Computed values

crystal, symmetry, theory, result
dithorium oxide phosphate, Cmce, DFT-r2SCAN, electron Frohlich coupling 5.63; hole Frohlich coupling 7.18
CsMnTc2O8, C2/m, DFT-r2SCAN, Curie Weiss temperature 136 K